* a single Cu adatom on two layers of pseudomorphic Ni on Ru(0001): transition-state theory on RPBE with PBEsol's prefactor (remark: not checked against measurements; the adatom is metastable, as it's lower once it enters or rearranges the surface; it's partly embedded in the top layer; the added element's arrangement is assumed; only a scale, as the barrier is under 3 kT) Γ_hop per path in the easiest direction at 100 °C 3e+11 s⁻¹, Γ_hop per path in the easiest direction at 250 °C 6.5e+11 s⁻¹, Γ_hop per path in the easiest direction at 400 °C 1e+12 s⁻¹
* a single Pb adatom on Cu(111): transition-state theory on r²SCAN+rVV10 (remark: this method missed its lab check on barriers; only a scale, as the barrier is under 3 kT) Γ_hop per path in the easiest direction at 25 °C 1.5e+11 s⁻¹, Γ_hop per path in the easiest direction at 100 °C 2.1e+11 s⁻¹, Γ_hop per path in the easiest direction at 250 °C 3e+11 s⁻¹, Γ_hop per path in the easiest direction at 400 °C 3.7e+11 s⁻¹